Calculated properties

Compound	Space group	System	Functional	Remark	Result	experiment
Ga4InP5	R3m, rhombohedral	-	GFN1-xTB (tight binding)	-	C44 32.81 GPa	-
Zn2Hg2SeTe3	R3m, rhombohedral	-	PET-OMAD-S (machine-learned potential)	-	C44 14.17 GPa; Poisson's ratio νH in the Hill approximation 0.342; longitudinal acoustic velocity (polycrystalline average) 3.130 km s⁻¹; aggregate shear-wave velocity VS 1.535 km s⁻¹; elastic-constant Debye temperature TD 165.5 K	-
ScSbO3	R-3, rhombohedral	-	MACE-MPA-0 (machine-learned potential)	doubtful: it relaxed to a cell whose proportions differ from the given one's by over 8%	C44 21.61 GPa; Poisson's ratio νH in the Hill approximation 0.291; longitudinal acoustic velocity (polycrystalline average) 4.420 km s⁻¹; aggregate shear-wave velocity VS 2.398 km s⁻¹; elastic-constant Debye temperature TD 321.1 K	-
NaYNi4Si2	P-6m2	-	PET-OMat-S (machine-learned potential)	-	C44 17.51 GPa; Poisson's ratio νH in the Hill approximation 0.262; longitudinal acoustic velocity (polycrystalline average) 4.642 km s⁻¹; aggregate shear-wave velocity VS 2.637 km s⁻¹; elastic-constant Debye temperature TD 342.1 K	-
AlCuIrRu	P4mm, tetragonal	-	SevenNet-l3i5 (machine-learned potential)	-	C44 106.4 GPa; Poisson's ratio νH in the Hill approximation 0.364; longitudinal acoustic velocity (polycrystalline average) 5.026 km s⁻¹; aggregate shear-wave velocity VS 2.325 km s⁻¹; elastic-constant Debye temperature TD 327.2 K	-
Ga3In2Sb5	R3m, rhombohedral	-	SevenNet-l3i5 (machine-learned potential)	-	C44 13.02 GPa	-
Ca4SrS5	R-3m, rhombohedral	-	PET-OMAD-S (machine-learned potential)	-	C44 45.87 GPa; Poisson's ratio νH in the Hill approximation 0.233; longitudinal acoustic velocity (polycrystalline average) 6.119 km s⁻¹; aggregate shear-wave velocity VS 3.609 km s⁻¹; elastic-constant Debye temperature TD 417.7 K	-
face-centered cubic Hf	-	-	rev-vdW-DF2	-	C44 68.87 GPa; Poisson's ratio νH in the Hill approximation 0.299; longitudinal acoustic velocity (polycrystalline average) 3.555 km s⁻¹; aggregate shear-wave velocity VS 1.903 km s⁻¹; elastic-constant Debye temperature TD 225.2 K	Hf (P63/mmc): Poisson's ratio = 0.28 (polycrystal average from elastic constants), longitudinal speed of sound = 3.86 km/s (ultrasonic), Debye temperature = 252 K (low-temperature value); Hf (hcp, P63/mmc): transverse speed of sound = 2000 m/s, or 2 km/s
MgTc4O8	R-3m	-	SevenNet-l3i5 (machine-learned potential)	-	C44 6.80 GPa; Poisson's ratio νH in the Hill approximation 0.427; longitudinal acoustic velocity (polycrystalline average) 4.153 km s⁻¹; aggregate shear-wave velocity VS 1.479 km s⁻¹; elastic-constant Debye temperature TD 220.1 K	-
ZnSe	P6_3mc, hexagonal	with the lattice vectors of ZnS	PET-OMAD-S (machine-learned potential)	-	C44 20.14 GPa	-
Cs2NiO2	I4/mmm	on the lattice of Rb2NiO2	PBEsol	-	C44 6.20 GPa; highest spin moment of any atom 1.161 Bohr magnetons; Poisson's ratio νH in the Hill approximation 0.394	-
V	Im-3m	-	PBEsol	-	C44 28.77 GPa; Poisson's ratio νH in the Hill approximation 0.401; longitudinal acoustic velocity (polycrystalline average) 6.243 km s⁻¹; aggregate shear-wave velocity VS 2.538 km s⁻¹; elastic-constant Debye temperature TD 363.4 K	C44 = 42.6 GPa (single crystal), Poisson's ratio = 0.36 (293 K), longitudinal speed of sound = 6000 m/s (bcc), transverse speed of sound = 2774 m/s (293 K), Debye temperature = 380 K (bcc, calorimetric)
YGa2InN4	P-42m, tetragonal	-	SevenNet-0 (machine-learned potential)	-	C44 58.68 GPa	-
Sn2KAsBr2	P-6m2, hexagonal	-	PBEsol	doubtful	C44 18.90 GPa; Poisson's ratio νH in the Hill approximation 0.318; longitudinal acoustic velocity (polycrystalline average) 3.257 km s⁻¹; aggregate shear-wave velocity VS 1.681 km s⁻¹; elastic-constant Debye temperature TD 180.5 K	-
RbInS2	I4/mcm	-	MACE-MPA-0 (machine-learned potential)	-	C44 8.49 GPa; Poisson's ratio νH in the Hill approximation 0.274; longitudinal acoustic velocity (polycrystalline average) 3.142 km s⁻¹; aggregate shear-wave velocity VS 1.754 km s⁻¹; elastic-constant Debye temperature TD 189.5 K	-
Cu3Ir	I4/mmm, tetragonal	-	PET-OMat-S (machine-learned potential)	-	C44 89.92 GPa; Poisson's ratio νH in the Hill approximation 0.369; longitudinal acoustic velocity (polycrystalline average) 4.458 km s⁻¹; aggregate shear-wave velocity VS 2.034 km s⁻¹; elastic-constant Debye temperature TD 293.0 K	-
Sc2ZnO4 spinel	-	-	PBEsol	-	C44 90.15 GPa; Poisson's ratio νH in the Hill approximation 0.297; longitudinal acoustic velocity (polycrystalline average) 7.724 km s⁻¹; aggregate shear-wave velocity VS 4.152 km s⁻¹; elastic-constant Debye temperature TD 606.2 K	-
GaIn2P2As	P3m1, trigonal	with the lattice vectors of In2GaP2Sb	PET-MAD-S 1.6 (machine-learned potential)	-	C44 29.01 GPa; Poisson's ratio νH in the Hill approximation 0.224; longitudinal acoustic velocity (polycrystalline average) 4.485 km s⁻¹; aggregate shear-wave velocity VS 2.674 km s⁻¹; elastic-constant Debye temperature TD 294.9 K	-
GaB3N2P2	P3m1, trigonal	-	GFN1-xTB (tight binding)	-	C44 93.17 GPa	-
TiSr2N2F2	I4/mmm, tetragonal	-	SevenNet-0 (machine-learned potential)	-	C44 22.74 GPa; Poisson's ratio νH in the Hill approximation 0.297; longitudinal acoustic velocity (polycrystalline average) 5.567 km s⁻¹; aggregate shear-wave velocity VS 2.990 km s⁻¹; elastic-constant Debye temperature TD 402.6 K	-
Sr3In3Si2TaO14	P321, trigonal	-	SevenNet-l3i5+D3(BJ) (machine-learned potential)	doubtful: the cell is unstable against strain in DFT	C44 2.34 GPa; Poisson's ratio νH in the Hill approximation 0.448; longitudinal acoustic velocity (polycrystalline average) 4.516 km s⁻¹; aggregate shear-wave velocity VS 1.393 km s⁻¹; elastic-constant Debye temperature TD 193.1 K	-
PdAgAu2	P-6m2, hexagonal	-	SevenNet-l3i5 (machine-learned potential)	-	C44 25.66 GPa; Poisson's ratio νH in the Hill approximation 0.406; longitudinal acoustic velocity (polycrystalline average) 3.562 km s⁻¹; aggregate shear-wave velocity VS 1.415 km s⁻¹; elastic-constant Debye temperature TD 184.1 K	-
Zr4BNS2	P-3m1, trigonal	-	PET-OMat-S (machine-learned potential)	-	C44 120.2 GPa	-
4H-Ge	P63/mmc	-	PBE	-	C44 37.11 GPa; Poisson's ratio νH in the Hill approximation 0.209; theoretical Vickers hardness (Hv, empirical model) 6.471 GPa; longitudinal acoustic velocity (polycrystalline average) 4.821 km s⁻¹; aggregate shear-wave velocity VS 2.924 km s⁻¹; elastic-constant Debye temperature TD 333.2 K	Ge (Fd-3m): Poisson's ratio = 0.273 (300 K), longitudinal speed of sound = 5.4 km/s (low frequency), transverse speed of sound = 3.1 km/s (293 K); Ge (diamond, Fd-3m): Vickers hardness = 780 kgf/mm², or 7.65 GPa, Debye temperature = 370 K
PdNiSi2	P4mm	-	PET-OMat-S (machine-learned potential)	-	C44 85.97 GPa	-
B2 AlSc	Pm-3m, cubic	-	rev-vdW-DF2	-	C44 88.47 GPa; Poisson's ratio νH in the Hill approximation 0.279	-
wurtzite InSb	-	-	PET-OMAD-S+D3(BJ) (machine-learned potential)	-	C44 15.71 GPa; Poisson's ratio νH in the Hill approximation 0.312; theoretical Vickers hardness (Hv, empirical model) 2.730 GPa; longitudinal acoustic velocity (polycrystalline average) 3.352 km s⁻¹; aggregate shear-wave velocity VS 1.752 km s⁻¹; elastic-constant Debye temperature TD 181.3 K	InSb (F-43m): longitudinal speed of sound = 3.59 km/s (293 K), transverse speed of sound = 1.91 km/s (293 K); InSb (sphalerite, F-43m): Poisson's ratio = 0.27; InSb (zincblende, F-43m): Knoop hardness = 223 kgf/mm² (300 K), Debye temperature = 200 K (0 K)
rock-salt ZrC	Fm-3m, cubic	-	PBE	-	C44 154.3 GPa; Poisson's ratio νH in the Hill approximation 0.204; longitudinal acoustic velocity (polycrystalline average) 8.213 km s⁻¹; aggregate shear-wave velocity VS 5.009 km s⁻¹; elastic-constant Debye temperature TD 699.0 K	C44 = 159.3 GPa (cubic, single crystal, 298 K), Poisson's ratio = 0.196, longitudinal speed of sound = 8.24 km/s (298 K), Debye temperature = 700 K (from elastic constants, per gram-atom basis, average or preferred value)
SnPb4Se5	I4/mmm, tetragonal	-	GFN1-xTB (tight binding)	-	C44 16.35 GPa	-
Al2SeS	P-6m2, hexagonal	-	PET-MAD-S 1.6+D3(BJ) (machine-learned potential)	-	C44 12.62 GPa	-
HfLi7O6	R3, rhombohedral	-	SevenNet-0 (machine-learned potential)	-	C44 50.82 GPa; Poisson's ratio νH in the Hill approximation 0.270; longitudinal acoustic velocity (polycrystalline average) 5.868 km s⁻¹; aggregate shear-wave velocity VS 3.296 km s⁻¹; elastic-constant Debye temperature TD 507.1 K	-
Cu3Ni	Pm-3m	-	PBE	-	C44 83.60 GPa; Poisson's ratio νH in the Hill approximation 0.349; longitudinal acoustic velocity (polycrystalline average) 5.008 km s⁻¹; aggregate shear-wave velocity VS 2.414 km s⁻¹; elastic-constant Debye temperature TD 356.4 K	-